Task: estimate the rigid-ion Morse (force field) result for MgZn2O3 [Cm] (+2% biaxial strain in the (001) plane, other dimensions held).
Answer: strain-induced change in total energy 9.077 meV per atom and mean in-plane normal stress in the tension-positive convention 5.895 GPa

Task: estimate the rVV10 result for trigonal Bi2Se (bismuth selenide) [P-3m1] (+1% biaxial strain parallel to (0001), zero out-of-plane strain) (remark: doubtful).
Answer: strain-induced change in total energy 1.887 meV per atom

Task: estimate the PET-MAD-S 1.6 (machine-learned potential) result for monoclinic In2Ga4PAs5 [Pm] (+1.6% biaxial strain parallel to (001)).
Answer: strain-induced change in total energy 5.281 meV per atom and mean in-plane normal stress in the tension-positive convention 2.123 GPa

Task: estimate the PET-OMAD-S (machine-learned potential) result for monoclinic AgAlSeTe [Cc] (-2.4% biaxial strain parallel to (001)).
Answer: strain-induced change in total energy 4.753 meV per atom and mean in-plane normal stress in the tension-positive convention -1.208 GPa

Q: What does LDA give for TiMoS4 [P-6m2] (-0.75% uniaxial strain along [1-100])?
A: The strain-induced change in total energy is 0.511 meV per atom and the uniaxial stress (tension positive) is -1.383 GPa.

Task: estimate the PBEsol result for HfTiZr2O8 [P-1] (-1.5% biaxial strain in the (001) plane).
Answer: strain-induced change in total energy 6.295 meV per atom and mean in-plane normal stress in the tension-positive convention -5.388 GPa

Task: estimate the GFN1-xTB (tight binding) result for lonsdaleite-type Sn (-1% biaxial strain parallel to (11-20)).
Answer: strain-induced change in total energy 2.014 meV per atom and mean in-plane normal stress in the tension-positive convention -0.902 GPa

Q: What does CHGNet 0.3.0 (machine-learned potential) give for Zr2N2O [P1] (-4.5% uniaxial strain along [001], other dimensions held)?
A: The strain-induced change in total energy is 15.05 meV per atom and the uniaxial stress (tension positive) is -8.473 GPa.